Formula  Space group  Case  Theory  Lowest ω_opt(Γ) (< 0 if imaginary) [cm⁻¹]
rhombohedral PdAg₆  No. 166  -  EAM (force field)  67.47
monoclinic gallium antimonate  No. 13  -  PET-OMAD-S (machine-learned potential)  154.8
triclinic C₂₂H₁₂N₂O₂S  No. 2  at 3 GPa  r2SCAN+D3(BJ)  52.15
rhombohedral In₂Al₅As₆P  No. 160  -  MACE-MPA-0 (machine-learned potential)  30.40